Q: What does r2SCAN give for an O atom (bonded to 3 In; 3.19 Å from the defect) at an O vacancy holding one H (charge +1; as H on metal; the missing O was bonded to 2 In and 1 Ga; nearest metals Ga at 1.8 Å, In at 2.3 Å, In at 2.7 Å, Zn at 3.2 Å and In at 3.5 Å) in a-InGaZnO₄ (low density, 4.75 g/cc) (remark: such values missed their lab check; a learned potential made the glass)?
A: The ¹⁷O quadrupole coupling C_Q (eQV_zz/h) is 4.22 MHz and the asymmetry parameter η of the electric field gradient tensor is 0.61.

Task: estimate the LAK on r2SCAN geometries result for an O atom (bonded to 1 Ga and 2 Zn; 1.58 Å from the defect) at interstitial H (charge -1; as a hydroxyl; nearest metals Zn at 2.4 Å, Ga at 2.4 Å, Zn at 2.4 Å, Zn at 2.7 Å and Zn at 2.7 Å) in gallium zinc oxide (amorphous, 1 Ga per 2 Zn) (remark: such values missed their lab check; a learned potential made the glass; metals trap two of the electrons, and in HSE06 such forms are almost never as stable as charge +1).
Answer: ¹⁷O quadrupole coupling C_Q (eQV_zz/h) 3.31 MHz

Task: estimate the r2SCAN with semicore states result for an O atom (bonded to 3 In and 1 Ga at 2.10 to 2.23 Å) in indium gallium oxide (amorphous, 1 In per 2 Ga) (quenched sample no. 1, free of defects) (remark: such values missed their lab check; a learned potential made the glass).
Answer: ¹⁷O quadrupole coupling C_Q (eQV_zz/h) -1.71 MHz

Task: estimate the HSE06 on r2SCAN geometries result for an O atom (bonded to 2 Ga and 1 Zn; 3.98 Å from the defect) at interstitial H (charge -1; as H on metal; nearest metals Zn at 1.7 Å, Zn at 1.7 Å, Ga at 2.5 Å, Zn at 3.0 Å and Ga at 3.2 Å) in amorphous In-Ga-Zn oxide (In:Ga:Zn = 1:1:2) (remark: such values missed their lab check; a learned potential made the glass; usually not the lowest form at this charge).
Answer: ¹⁷O quadrupole coupling C_Q (eQV_zz/h) 4.26 MHz

Task: estimate the HSE06 on r2SCAN geometries result for an O atom (bonded to 2 In and 2 Ga; 3.05 Å from the defect) at an O vacancy (charge 0; the missing O was bonded to 1 In and 2 Ga; nearest metals Ga at 1.6 Å, In at 1.7 Å, Ga at 2.4 Å, Zn at 2.6 Å and In at 3.4 Å) in amorphous mixed oxide of indium, gallium and zinc in the atomic proportions 3:1:1 (remark: such values missed their lab check; a learned potential made the glass).
Answer: ¹⁷O quadrupole coupling C_Q (eQV_zz/h) 2.61 MHz

Q: What does r2SCAN with semicore states give for an O atom (bonded to 2 In, 1 Ga and 1 Zn at 1.88 to 2.23 Å) in amorphous mixed oxide of indium, gallium and zinc in the atomic proportions 3:1:2 (quenched sample no. 2, free of defects) (remark: such values missed their lab check; a learned potential made the glass)?
A: The ¹⁷O quadrupole coupling C_Q (eQV_zz/h) is 3.10 MHz.

Task: estimate the r2SCAN result for an O atom (neighbours Ga at 1.81 Å (which has 4 O), Ga at 1.83 Å (4 O), Zn at 2.04 Å (4 O); 2.28 Å from the defect) at an O vacancy (charge +2; the missing O was bonded to 1 Ga and 3 Zn; nearest metals Zn at 2.0 Å, Zn at 2.3 Å, Zn at 2.5 Å, Ga at 3.2 Å and Ga at 3.2 Å) in gallium zinc oxide (amorphous, 1 Ga per 1 Zn) (remark: such values missed their lab check; a learned potential made the glass; includes a lasting rearrangement of the glass).
Answer: ¹⁷O quadrupole coupling C_Q (eQV_zz/h) 5.69 MHz and asymmetry parameter η of the electric field gradient tensor 0.53

Q: What does r2SCAN with semicore states give for an O atom (bonded to 2 In and 1 Ga at 1.87 to 2.22 Å) in amorphous mixed oxide of indium, gallium and zinc in the atomic proportions 1:3:2 (quenched sample no. 4, free of defects) (remark: such values missed their lab check; a learned potential made the glass)?
A: The ¹⁷O quadrupole coupling C_Q (eQV_zz/h) is 5.66 MHz.

Task: estimate the HSE06 on r2SCAN geometries result for an O atom (bonded to 2 In, 1 Ga and 1 Zn at 1.89 to 2.15 Å) in amorphous In-Ga-Zn oxide (In:Ga:Zn = 2:2:1) (defect-free, quenched sample 5) (remark: such values missed their lab check; a learned potential made the glass).
Answer: ¹⁷O quadrupole coupling C_Q (eQV_zz/h) -2.71 MHz

Task: estimate the r2SCAN with semicore states result for an O atom (bonded to 3 Ga and 1 Zn at 1.95 to 2.25 Å) in gallium zinc oxide (amorphous, 5 Ga per 1 Zn) (quenched sample no. 1, free of defects) (remark: such values missed their lab check; a learned potential made the glass; the sign means little, as η is near 1).
Answer: ¹⁷O quadrupole coupling C_Q (eQV_zz/h) -2.72 MHz

Q: What does HSE06 on r2SCAN geometries give for an O atom (bonded to 4 In; 3.18 Å from the defect) at an O vacancy (charge 0; the missing O was bonded to 2 In and 2 Zn; nearest metals In at 1.4 Å, Zn at 2.2 Å, Zn at 2.6 Å, Zn at 2.6 Å and In at 2.7 Å) in amorphous mixed oxide of indium, gallium and zinc in the atomic proportions 5:1:6 (remark: such values missed their lab check; a learned potential made the glass)?
A: The ¹⁷O quadrupole coupling C_Q (eQV_zz/h) is 4.08 MHz.

Q: What does LAK on r2SCAN geometries give for an O atom (bonded to 1 In, 2 Ga and 1 Zn at 1.95 to 2.31 Å) in amorphous mixed oxide of indium, gallium and zinc in the atomic proportions 3:2:1 (quenched sample no. 2, free of defects) (remark: such values missed their lab check; a learned potential made the glass)?
A: The ¹⁷O quadrupole coupling C_Q (eQV_zz/h) is 3.03 MHz.